DFT results

| compound | symmetry | case | functional | remark | result |
|---|---|---|---|---|---|
| aqueous equilibrium [Ag(CN)2]⁻ + CN⁻ ⇌ [Ag(CN)3]²⁻ | - | ligand, in any protonation state: cyanide | DLPNO-CCSD(T)/CBS//B3LYP-D4 plus ωB97M-V/SMD solvation with no outer waters | the same calculation in ωB97M-V/SMD missed its lab check; the method's mean absolute error on like measurements is 9.5 log units | log10 of the association constant at 25 °C 0.5 |
| clean Rh(111) surface | - | reaction aniline → NHPh* + H* (by N-H scission), lateral cell area: 0.99 nm² | RPBE//r²SCAN+rVV10 | r2SCAN+rVV10 missed its lab check on barriers; its electronic state is in doubt; r2SCAN+rVV10's magnetism here may be an artefact | energy barrier with respect to the adsorbed state 1.04 eV; saddle-point energy relative to the isolated reactants 0.36 eV |
| zinc blende GaN with Mg on 8.33% of the cation sites and Si on 8.33% of the cation sites | - | stress-free, one quasi-random Ga40Mg4Si4N48 cell | r²SCAN+rVV10 | - | mean Ga charge state from Bader partitioning, positive for electron loss 1.65 e; mean Si charge state from Bader partitioning, positive for electron loss 3.13 e; mean Mg charge state from Bader partitioning, positive for electron loss 1.69 e; mean N charge state from Bader partitioning, positive for electron loss -1.78 e |
| amorphous SiO2 of low density | - | one CO molecule, at one cell's bottleneck, in a ring of 10 Si and 10 O atoms, centred 2.86 Å from the nearest atom of the undisturbed glass, closest contact O to O 2.92 Å | r²SCAN+rVV10 | the glass is a bond-switching model | jump distance 3.9 Å; maximum net displacement of a glass atom in the jump over the barrier 0.1 Å; ΔE‡ for that one hop from the shallower to the deeper site (coarser settings) 0.02 eV; single-hop migration barrier from the deeper site (coarser settings) 0.12 eV |
| charge-compensated Y-doped tetragonal ZrO2 (P42/nmc) with Y on 6.25% of cation sites and vacancies on 1.56% of O sites | - | zero external stress, random alloy modelled by one Zr30Y2O63 SQS | HSE06 on r²SCAN+rVV10 geometries | not checked against measurements | top of the occupied states relative to that of the polar Pca2_1 phase, anion-aligned -0.14 eV; CBM position referenced to the CBM of the polar Pca21 phase, using anion alignment 0.68 eV |
| hydrogenated amorphous silicon, with 10% H (modelled as H12Si108) | - | one HCl molecule | rev-vdW-DF2 on r²SCAN+rVV10 geometries | not checked against measurements; a learned potential made the glass; for the intact gas, which may also react with the glass; may be too low, as a cell with no path isn't counted | median permeation activation energy EP (2 cells, maximum along the most favorable pathway through the glass, measured from the free gas) 2.22 eV; migration barrier from the lowest-energy site to the highest saddle point on the most favorable path through the glass, median across 2 simulation cells 2.11 eV |
| vacuum-separated ZrO2 (011) slab containing 6 cation planes and constructed from the non-centrosymmetric orthorhombic structure (space group Pca2_1) | - | polarization along c, 1 F⁻ adsorbed on the positive surface and 1 O replaced by F on the negative surface per 38 Å² cell | r²SCAN+rVV10 | the same calculation in HSE06 missed its lab check; the k-mesh can miss a band edge | bulk-referenced ionization potential of the positively polarized surface 8.46 eV; ionisation energy from the bulk band edge (polarisation's negative face) 6.60 eV |
| one Y atom on free-standing pristine monolayer 1T-TiS2 | - | at the transition state for passing through | r²SCAN+rVV10 | - | sheet distortion energy (E_dist) 5.37 eV |
| bare Mo(110) | - | MoO2Cl2 adsorbed on a full inhibitor layer of phenol (bound by phenol → C6H5O* + ½ H2; 2.6 per nm²), less one molecule per cell,, 1.54 nm² cell | rev-vdW-DF2//r²SCAN+rVV10 | not checked against measurements | adsorption energy of the intact molecule, negative when bound -4.65 eV |
| fluorinated HfO2(001) (monoclinic), 7.6 bridging F nm⁻², after adsorption of 3.8 HF nm⁻² | - | lateral cell area of 1.05 nm² | r²SCAN+rVV10 | from a provisional projection; the starting surface has a lower form | initial mean ICOHP of intact O–Hf backbonds, surface O later bonded to 1 added H -7.29 eV; mean ICOHP of the intact O–Hf back bonds after modification, for surface O bonded to 1 added H -4.94 eV |
| rhombohedral LiTaO3 | R3c, No. 161 | structure type LiNbO3, uniaxial strain ⊥ (11-20), laterally clamped | DFT (r2SCAN) | - | minimum acoustic wave modulus ρv_min² (7.5% strain in tension) 18.2 GPa |
| transformation of H3PO4 plus Si(OH)2(OSiH3)2 into H2O plus Si(OH)(OSiH3)2(OP(O)(OH)2) under aqueous conditions | - | un-ionized molecules at 1 M in pure water, without explicit solvation | r²SCAN-D4/SMD//B3LYP-D4 | checked against only a few measurements | free energy of reaction ΔGr (T = 25 °C) 6.6 kJ/mol |
| cubic GaAs | F-43m, No. 216 | fully relaxed (111)[11-2] shear deformation | DFT (r2SCAN) | on a k-mesh that may miss the band edges | calculated E_gap (shear strain = 17.5%) 0.31 eV; calculated E_gap (shear strain = 21%) 0.12 eV; calculated E_gap (shear strain = 24.5%) 0.00 eV; calculated E_gap (shear strain = 28%) 0.00 eV; calculated E_gap (shear strain = 31.5%) 0.00 eV; calculated E_gap (shear strain = 35%) 0.00 eV |
| the reaction Ti(CH3CH(CH2)CH3)F3* + H* → TiF3* + CH3CH(CH3)CH3* on Al-terminated Al3Ti(110) | - | - | rev-vdW-DF2 | this method puts whole depositions too far uphill | ΔE of reaction with adsorbates at infinite separation 0.01 eV |
| cubic NiBe | Pm-3m, No. 221 | r2SCAN-relaxed structure | PBEsol + Boltzmann transport with a constant relaxation time | the same calculation in r2SCAN missed its lab check on Hall coefficients for a constant mean free path; the lattice has imaginary phonons at 295 K in one or more functionals; the mean Hall coefficient's sign depends on the scattering that is assumed | 295 K ordinary Hall coeff. (low field, − for electrons, + for holes) 0.614 ×10⁻¹⁰ m³/C |
| Br⁻ formation from gas-phase AuBr by electron attachment with loss of atomic Au | - | - | CCSD(T)//ωB97X-D3(BJ) | not checked against measurements | thermodynamic energy threshold E_thr at 0 K -0.69 eV |